TiN(111), with a full layer of O in the places of the next N, and H on one O in three, carrying the product of O-H* + MoCp2H2 → O-MoH(C5H5)2* + H2, reaction MoH(C5H5)2* + H2 → MoH2(C5H5)2* + H* (with that H on an atom that held the fragment), 0.93 nm² cell
functional: RPBE//r2SCAN+rVV10
remark: not checked against measurements; a product has no bond to the surface, and might desorb; other bonds change too; the precursor's own reaction is doubtful; the reference surface relaxed to a lower form
reaction energy before product desorption, relative to the separated reactants, with the surface annealed: -1.93 eV

amorphous SiO<sub>2</sub> carrying chemisorbed O-Ru(EtCp)* (from Ru(EtCp)(NC4H4) + O-H*, pyrrole eliminated), 4.1 OH per nm², reaction Ru(EtCp)* + H2 → RuH* + EtCpH, 1.45 nm² supercell
functional: r2SCAN+rVV10
remark: not checked against measurements; one patch of a glass that a learned potential made; the precursor's own reaction is doubtful; the reference surface relaxed to a lower form; the slab has a lower form
reaction energy from the separated reactants to the separated products: 4.02 eV
reaction energy between isolated reactants and isolated products, surface annealed: 2.73 eV

disordered RuO<sub>2</sub> layer on Ru(0001), with 3.8 OH per nm² (a model of ruthenium's native oxide), reaction C2H3O2* → CH3* + CO2 at a full inhibitor layer of acetic acid (bound by AcOH + OH* → C2H3O2* + H2O; 3.8 per nm²), 1.57 nm² supercell
functional: optB88-vdW//r2SCAN+rVV10
remark: r2SCAN+rVV10 missed its lab check on layers' densities and losses; its electronic state is in doubt; one patch of a glass that a learned potential made
reaction energy with products adsorbed: 1.11 eV
ΔE<sub>rxn</sub> to the separated products: 1.76 eV
desorption energy of the gaseous by-product: 0.65 eV

a-HfO<sub>2</sub> slab with 6.7 surface OH per nm², reaction O-H* + Hf(NMe2)4 → O-Hf(NMe2)3* + HNMe2 (Hf(NMe2)4 = tetrakis(dimethylamido)hafnium) at a full inhibitor layer of 1-hexyne (bound by BuCCH + OH* → C6H9* + H2O; 5.0 per nm²), less one molecule per cell,, 1.19 nm² supercell
functional: rev-vdW-DF2//r2SCAN+rVV10
remark: not checked against measurements; a surface atom is drawn up, over an unknown barrier; one patch of a glass that a learned potential made
final-state energy with products adsorbed, relative to reactants at infinite separation: 0.15 eV